Simulation summary

Formula, Symmetry, Case, Functional, Result
SnPt3S8, P2/m, "sheet, 1 layer", HSE12s, E_vac − E_VBM 6.9 eV
Rb4OBr2, I4/mmm, "(100)-oriented surface, t_film = 8.1 Å", PBEsol+D3, E_vac − E_VBM 1.9 eV
ordered Ba0.5Ca0.5ZnGa, P-3m1, "substitutional Al impurity at the Ga site, 1 in every 8 substituted", HSE06, ΔE_sub 0.4 eV
Mo3MnAl2C2, Cm, -, PBEsol, cell volume per atom 12 Å3/atom
Pt2B, P6_3/mmc, "substitutional Hf impurity at the Pt site, 1 in every 16 substituted", rev-vdW-DF2, average DOS within approximately ±0.4 eV of the Fermi level 0.410 states/eV per atom
Te2AsPS, C2/m, -, PET-OMAD-S+D3(BJ) (machine-learned potential), Hill-averaged shear modulus G_H 26.77 GPa; VRH Young's modulus 68.90 GPa; maximum zone-centre phonon frequency ω_max of the modelled cell 284.7 1/cm; Poisson's ratio ν_H in the Hill approximation 0.287
Pd3Sc3Mg2, P6_3/mcm, "substitutional Ti impurity at the Sc site, 1 in every 12 substituted", r2SCAN+SOC, average DOS within approximately ±0.4 eV of the Fermi level 0.724 states/eV per atom
HgLiCsSe2, I-4m2, -, HSE06, calculated max. energy gap near E_F 1.764 eV; calculated E_LUMO − E_HOMO 1.764 eV